{"formula": "amorphous Al2O3 surface bearing 7.2 OH groups per nm²", "case": "reaction O-H* + Mo(NtBu)2(NMe2)2 → O-Mo(NtBu)2(NMe2)* + HNMe2 (Mo(NtBu)2(NMe2)2 = bis(tert-butylimido)bis(dimethylamido)molybdenum) at a full inhibitor layer of (dimethylamino)trimethylsilane (bound by SiMe3(NMe2) + H* → SiC3H9* + C2H7N; 2.7 per nm²), cell footprint 1.11 nm², gas pressure set to 10 Pa", "xc": "transition-state theory on r2SCAN+rVV10", "remark": "not checked against measurements; crowded by its periodic images; one patch of a glass that a learned potential made; the slab has a lower form; with estimated vibrations", "base-10 logarithm of the per-site net rate in s⁻¹ at 150 °C, assuming no competing reactions": -30.3, "base-10 logarithm of the per-site net rate in s⁻¹ at 250 °C, assuming no competing reactions": -25.6, "base-10 logarithm of the per-site net rate in s⁻¹ at 350 °C, assuming no competing reactions": -22.4}
{"formula": "methylated a-SiO2 (SiOCH model) with 2.8 Si-CH3 and 1.4 OH per nm²", "case": "reaction [C4H12NSi]* + Ru(chd)(CO)3 → [C4H12NSi]Ru(chd)(CO)2* + CO (Ru(chd)(CO)3 = tricarbonyl(1,3-cyclohexadiene)ruthenium) at a full inhibitor layer of bis(dimethylamino)dimethylsilane (bound by SiMe2(NMe2)2 + H* → SiC4H12N* + C2H7N; 0.7 per nm²), cell footprint 1.45 nm², gas pressure set to 10 Pa", "xc": "transition-state theory on ωB97M-V//r2SCAN+rVV10", "remark": "not checked against measurements; an unconfirmed saddle; one patch of a glass that a learned potential made; the slab may have a lower form; with estimated vibrations", "base-10 logarithm of the per-site net rate in s⁻¹ at 150 °C, assuming no competing reactions": -15.4, "base-10 logarithm of the per-site net rate in s⁻¹ at 250 °C, assuming no competing reactions": -12.7, "base-10 logarithm of the per-site net rate in s⁻¹ at 350 °C, assuming no competing reactions": -10.9}